Computed values

Within PBEsol on HSE06 geometries, the Al-Co pair (Al_Si–Co_i) in elemental silicon (charge 0, spin 1, about C3v symmetry, nucleus: Si with 4 Si at 2.35 to 2.36 Å, 4.48 Å from the atom with the most spin, mean of 6 alike) is found to have a N↑ − N↓ in the atom's Voronoi cell of 0.017 electrons.